Simulation summary

compound	case	functional	remark	lowest Wiberg bond order from Ga to the ligand's phosphoryl O	max. Wiberg bond order Ga···O (ligand phosphoryl)	lowest Ga–OH2 Wiberg bond index	highest WBI among the Ga–H2O bonds
[Ga(H$_2$PO$_4$)$_3$(H$_2$O)$_3$](aq)	octahedral, singlet, ligand bound by 3 phosphoryl O, protonated at phosphoryl O ×6; ligand, in any protonation state: phosphate	ωB97M-V/SMD//B3LYP-D4 with no outer waters	a structure keeps a stray imaginary mode	0.47	0.49	0.34	0.38